First-principles data

A substitutional Cu impurity at the Ir site in TaIrNiZn intermetallic (space group I-4m2) (1 out of 8) was studied in DFT (r2SCAN), where its D(E) averaged from about 0.4 eV below to about 0.4 eV above E<sub>F</sub> equals 0.490 states/eV per atom.